| crystal | symmetry | case | theory | remark | result |
|---|---|---|---|---|---|
| ruthenium(0001) carrying a quarter monolayer of oxygen in hcp hollows, (2×2) | - | band of the umbrella of CH3 bonded to three Ru (one mode per cell) at the reacting site after the step AlMe3 → AlMe2* + Me*, simulation cell of 1.0 nm² | rev-vdW-DF2 | not checked against measurements; the product may have lower forms | integrated IR absorption intensity per cell, polarised along the surface normal 6.5 km/mol |
| gallium phosphide | - | substitutional As impurity at the Ga site (As_Ga), charge -1, spin 1/2, about C3v symmetry, nucleus: P with 3 Ga at 2.33 to 2.35 Å and 1 As at 2.42 Å, 2.42 Å from the atom with the most spin, mean of 3 alike | DD-PBE0 on HSE06 geometries | a mean over unlike nuclei or directions | Voronoi spin population of the atom 0.120 electrons |
| Os | P63/mmc | free-standing 1.08 nm thick (0001) film, 5 atomic layers, with 7.7 O atoms/nm² adsorbed in an ordered layer on the top face, 300 K, current along [1-100] | RPBE on rescaled r2SCAN geometries | not checked against measurements | Sharvin conductance per width GSh/W at a Fermi-level offset of -0.2 eV 16.3 G₀/nm; Sharvin conductance per width GSh/W at a Fermi-level offset of -0.1 eV 16.9 G₀/nm; Sharvin conductance per width GSh/W at a Fermi-level offset of +0.1 eV 16.7 G₀/nm; Sharvin conductance per width GSh/W at a Fermi-level offset of +0.2 eV 17.1 G₀/nm |
| gaseous Hf(NMe2)3(OAc) | - | name: (acetato)tris(dimethylamido)hafnium | PBE0-D3(BJ)//ωB97X-D3(BJ) | not checked against measurements; the ion is at best metastable | electron affinity E(optimized neutral) − E(optimized anion) -0.17 eV; VDE of the anion 1.45 eV |
| Cl2 adsorbed on bare AlN(10-10) | - | coverage 1.08 per nm², intact | RPBE-D3//r2SCAN+rVV10 | not checked against measurements; at best metastable, as a reacted form is lower in r2SCAN+rVV10 | ΔE_ads (negative means binding) -1.17 eV |
| Cu replacing Al at the coincidence heterointerface of RuAl(110) and the Si-terminated (111) face of 3C-SiC | - | A = 1.64 nm² per solute, coincidence lattice of 13:20 surface meshes, azimuthal rotation 16.1°, SiC strained by 0.8% and -1.3% | r2SCAN meta-GGA | this method missed its lab check; an idealized interface, with no sites tried inside the SiC; the host has moments that may be an artifact | Rice-Wang embrittlement energy per solute atom, signed negative for embrittlers and positive for cohesion enhancers, solute ending up on the RuAl fracture surface 0.62 eV; areal change in work of separation caused by the solute (negative if embrittling), solute on the RuAl fracture surface 0.06 J/m^2 |
| HZO | Pc, monoclinic | defect pair of a substitutional Al impurity at the Zr site and a substitutional F impurity at the O site (Al_Zr–F_O), polar orthorhombic phase, Hf and Zr in alternate (001) planes, charge +1, spin 1/2, on the O site with 2 Hf and 1 Zr at a mean 2.11 Å, about C1 symmetry, nucleus: Hf with 7 O at 2.05 to 2.29 Å, 3.64 Å from the atom with the most spin | HSE06 hybrid DFT | a lower, rearranged state exists | Voronoi spin population of the atom -0.001 electrons; d-orbital spin population in the atom's PAW sphere -0.001 electrons |
| magnesium oxide | - | defect pair of a substitutional Li impurity at the Mg site and a substitutional N impurity at the O site (Li_Mg–N_O), charge 0, spin 1, about C2v symmetry, nucleus: O with 5 Mg at 2.06 to 2.09 Å and 1 Li at 2.16 Å, 2.98 Å from the atom with the most spin, mean of 4 alike | DD-PBE0 on HSE06 geometries | - | ¹⁷O isotropic hyperfine coupling constant -2.94 MHz; ¹⁷O dipolar hyperfine coupling T (A∥ = a_iso + 2T) -2.62 MHz; e²qQ/h for ¹⁷O -0.45 MHz; Voronoi spin population of the atom 0.026 electrons |
| freestanding ZrO2 membrane with (010) faces and 6 cation layers, derived from the polar oIII polymorph (Pca2_1) | - | polar axis: c, adsorbed H2O: 4 per face, cell area: 27 Å² | r2SCAN+rVV10 | not checked against measurements | surface stress component parallel to the 5.08 Å lattice vector (positive = tensile) -2.31 N/m; in-plane surface stress normal to the 5.08 Å lattice vector (positive = tensile) -1.66 N/m; absolute off-diagonal component of the surface stress tensor, with one axis along the 5.08 Å cell edge 0.00 N/m |
| gallium nitride | - | substitutional Nb impurity at the Ga site (Nb_Ga), energetically preferred configuration in each charge state | r2SCAN meta-GGA | not checked against measurements | relaxation volume in charge state +1 with the Fermi level at the valence band maximum 6.4 Å^3; relaxation volume in charge state +1 with the Fermi level at the conduction band minimum 12.1 Å^3; ∂E^f/∂ε_biax, (001) plane, tensile ε > 0, q = +1, EF = VBM -190 meV/%; dE_f/dε for uniaxial stress ∥ [100] (ε > 0 in tension, q = +1, EF = E_VBM, min. over orientations) -72 meV/%; strain coefficient of the formation energy (tension positive) for uniaxial loading along [100] with free lateral relaxation, most positive over orientations, charge +1, Fermi level at EV -47 meV/% |
| amorphous SiO2 bearing 4.1 fluorine atoms per square nanometer | - | C atom (bonded to 3 H and C) of intact adsorbed BuPO3H2, coverage = 0.69/nm2 | r2SCAN ΔSCF on r2SCAN+rVV10 geometries | its lab check passed, but had no case like this; one small patch, and a learned potential made the glass; the surface is metastable, as it has a lower form | BE(C 1s) relative to E_vac of the surface prior to adsorption (single-line experimental calibration) 290.62 eV |
| amorphous 3:1:1 indium-gallium-zinc oxide | - | O atom (bonded to 3 In and 1 Zn; 3.98 Å from the defect) at interstitial H (charge +1; as a hydroxyl; nearest metals Zn at 2.4 Å, In at 2.6 Å, In at 2.7 Å, In at 2.8 Å and In at 3.4 Å) | HSE06 on r2SCAN geometries | such values missed their lab check; a learned potential made the glass | ¹⁷O quadrupole coupling C_Q (eQV_zz/h) -2.16 MHz |